* amorphous ternary oxide containing indium and gallium in a mole ratio of 1 to 1, O atom (bonded to 2 In and 1 Ga; to 2 In and 2 Ga without the defect; 2.65 Å from the defect) at an O vacancy holding one H (charge +1; as H on metal; the missing O was bonded to 2 In and 1 Ga; nearest metals Ga at 1.7 Å, In at 2.1 Å, In at 2.8 Å, Ga at 3.1 Å and Ga at 3.2 Å): r2SCAN (remark: such values missed their lab check; a learned potential made the glass) oxygen-17 quadrupolar coupling C_Q 4.29 MHz, quadrupolar asymmetry parameter ηQ 0.75